As measured, NiSi2 (Fm-3m) has a formation enthalpy of -92.9 kJ/mol (298 K). GAM gives fluorite-type nickel disilicide a ΔE$_{f}$ of -0.51 eV per atom.

HSE06 predicts that ordered Cd$_{0.75}$Hg$_{0.25}$Se (#121) has a ΔE$_{f}$ of -0.65 eV per atom.